Simulation summary

Crystal & Symmetry & System & Method & Remark & Result \\
\hline
RuGdSr2O6 (010) surface & #14 & O termination above O and Sr, from the bulk band edges & r²SCAN & - & E_vac − E_CBM 4.35 eV \\
Mn2Y2Si2C (100) surface & #12 & a half-occupied layer of Y termination above C and, on the other side, a half-occupied layer of Y termination above Si & r²SCAN & - & surface energy averaged over both terminations 1.95 J/m²; mean direction-averaged surface stress (tensile positive) 0.6 N/m \\
PtOF2 & Pca21 & Cl on O's site, in equilibrium with the phases into which the crystal would decompose & r2SCAN+rVV10 with HSE06 band edges & further charges may be stable & E_f(q = +1, EF = E_VBM) 1.36 eV; E_f(q = 0, EF = E_VBM) 2.92 eV; E_f(q = -1, EF = E_VBM) 5.64 eV \\
RuSrF6 (10-1) surface & #2 & F termination above F and F & r²SCAN & - & γ_surf 0.24 J/m² \\
cobaltite (CoAsS) & - & (010) facet, S termination above Co, from the bulk band edges & r²SCAN & - & E_vac − E_CBM 4.65 eV \\
BaMgNiF6 & P-31c & (10-10) surface, ending in half a plane of Ba2F4 over MgNi & r2SCAN+U & - & surface relaxation Δz of the outer Ba atoms (relative to the slab center, outward positive) -0.39 Å \\
CuAgS & #63 & vacant copper site (VCu), in the growth that favours it most & r2SCAN with HSE06 band edges & - & defect formation energy E^f for a mid-gap Fermi level -0.05 eV \\
kesterite SnZnCuAgSe4 & - & silver-site strontium (SrAg) & HSE & - & (+1/0) donor level above the valence band 0.79 eV; (+1/0) donor level below the conduction band 0.00 eV \\
BiGeTe3 (10-12) surface & #162 & Te termination above Te, BiGe, Te and Te, from the bulk band edges & HSE & - & E_vac − E_CBM 4.38 eV \\
KScO2 & R-3m & Pm on Sc's site, in the growth that favours it most & r2SCAN with HSE06 band edges & - & defect formation energy E^f for a mid-gap Fermi level 0.81 eV \\
Sr2BaO3 & #71 & barium-site potassium (KBa) & r2SCAN with HSE06 band edges & further charges may be stable & (0/-1) acceptor level above the valence band 0.62 eV; (0/-1) acceptor level below the conduction band 3.30 eV \\
alpha-WB & I41/amd & neutral W vacancy, W-rich & r²SCAN & - & formation energy of the unrelaxed defect 1.62 eV; change in total magnetic moment 0.0 μ_B \\